Calculations on Au2 Pd7 [P$\bar{3}$1m] with DFT (LDA) yield a density of states within about 0.4 eV of the Fermi energy of 1.469 states/eV per atom.
Calculations on S1 Se5 Sn2 Zr1 [Cm] with HSE06+D3(BJ) yield a theoretical widest gap in the density of states around E$_{F}$ of 0.847 eV and a theoretical electronic gap between occupied and empty levels of 0.847 eV.
Calculations on Ba1 Ni2 Si1(10$\bar{1}$0) surface [R$\bar{3}$m] (film thickness 11.6 Å) with DFT (LDA) yield a work function φ of 2.45 eV.
With WC, we obtain for Co1 Cu5 Ni4(100) surface [C2/m] (film thickness 6.2 Å) a magnetic moment of 0.39 μB per atom.
With BEEF-vdW, we obtain for a neutral K vacancy (9-fold site) in Cs3RbK2Bi2 [P3m1] (32-atom cell) a density of states within about 0.4 eV of the Fermi energy of 1.081 states/eV per atom.
Calculations on a neutral Te interstitial in BaFeTeO6 [P312] (27-atom cell, from the pure elements) with DFT-r2SCAN (remark: doubtful: the reference from which the result counts may be unsound) yield a defect formation enthalpy ΔH$_{f}$ of 2.48 eV.
Calculations on Cd1 Hf5 Si4 [P1] (closely spaced impurity pair) with DFT-HSE06 (remark: doubtful: it includes the strain energy of another functional's geometry) yield a pair binding energy (negative = bound) of 1.461 eV.
Calculations on the neutral cesium self-interstitial in Cs2 F6 K1 Mo1 [Fm$\bar{3}$m] (30 atoms/cell) with N12 yield a M$_{tot}$ per cell of 8 μB and a maximum local spin moment of 2.490 μB.
With DFT-PBEsol, we obtain for the (11-20) surface of LaFe [R-3m] (5.9 Å film) an average distance from each atom to its closest neighbor of 2.451 Å, a film thickness (nucleus to nucleus) of 4.135 Å and a minimum interatomic distance of 2.142 Å.
With mBEEF, we obtain for Hf1 Mn2 Nb1(110) surface [Fm$\bar{3}$m] (film thickness 6.5 Å) a density of states within about 0.2 eV of the Fermi energy of 0.907 states/eV per atom, a spin polarisation near the Fermi level of -42.82 % and a maximum local spin moment of 2.917 μB.
With DD-r2SCANH, we obtain for AgTl2CrCl6 [C2/m] a theoretical widest gap in the density of states around E$_{F}$ of 3.264 eV, a theoretical electronic gap between occupied and empty levels of 3.264 eV and a maximum local spin moment of 2.887 μB.
With DFT-r2SCAN, we obtain for Ga4 La1 Ti2 [I4/mmm] a cell parameter a of 6.902 Å, a c-axis length of 5.473 Å, a mass density of 6.542 g/cc, an average distance from each atom to its closest neighbor of 2.743 Å and a minimum interatomic distance of 2.688 Å.
With r2SCAN+D3(BJ), we obtain for P3 Pd3 Sr2 [Immm] a density of states within about 0.4 eV of the Fermi energy of 0.343 states/eV per atom.
Calculations on Bi1 Cu1 Rb5 Sb1 [R3m] with TASK (remark: doubtful) yield a harmonic mean of the directional hole effective masses of 1.841 m0.
With DFT (LDA), we obtain for C1 In1 Zr3 [Pm$\bar{3}$m] an enthalpy of formation of -0.62 eV/atom.
Calculations on the (010) surface of TlHClBr [Cm] (15.0 Å film) with HISS yield an ionization energy of 6.92 eV.